DFT results

Zn$_4$STe$_2$Se in Pm
functional: DFT-PBEsol
mean nearest-neighbour (NN) distance of tellurium for a coordination number of 4: 2.589 Å
mean nearest-neighbour (NN) distance of selenium for a coordination number of 4: 2.453 Å

PbZr$_2$C in P6$_3$/mmc
functional: DFT-PBEsol
ΔE$_f$: -0.77 eV atom⁻¹

Al$_2$Ru$_8$TaZr$_5$ in P2/m
functional: DFT-HSE06
calculated VBM–CBM gap: 0.00 eV

Ba2NH in R3m, neutral Ba vacancy (site 1 of 2), 28-atom cell
functional: DFT (LDA)
net spin magnetic moment per cell: 2 Bohr magnetons
largest on-site spin moment: 0.498 Bohr magnetons

Zn$_2$CdMg$_3$O$_6$ in C222, neutral F in an interstitial position, 24-atom cell
functional: DFT-PBEsol
net spin magnetic moment per cell: 0.992 Bohr magnetons
largest on-site spin moment: 0.151 Bohr magnetons

CdPb$_2$SeTe$_2$ (010) surface in Imm2, 6.2 Å film
functional: HISS+SOC
remark: doubtful: this k-mesh is coarse for a metal
conduction band minimum below the vacuum level: 3.81 eV

AlGa$_2$Hf$_2$ (100) surface in Fdd2, 7.0 Å film
functional: DFT-PBEsol
γ$_{surf}$: 1.88 J m⁻²

Ti5TaAl6 in Cmmm
functional: DFT (LDA)
N(E) within ~0.4 eV of E$_F$: 0.815 states/eV per atom

Ir$_4$TiLa$_2$Ge$_3$ in C222, Cu atom occupying an Ir lattice site (site 1 of 3), 1 in 12
functional: DFT-PBEsol
substitution energy E$_{sub}$: 1.07 eV

ZnPd$_2$Ba$_6$ (11$\bar{2}$0) surface in P$\bar{3}$1m, 15.7 Å film
functional: DFT-HSE06
calculated VBM–CBM gap: 0.00 eV

KFrCl$_2$ (11$\bar{2}$0) surface in R$\bar{3}$m, 4.7 Å film
functional: DFT-HSE06
calculated VBM–CBM gap: 5.52 eV

Nb$_2$S (100) surface in C2/m, 20.4 Å film
functional: SG4
workfunction: 3.84 eV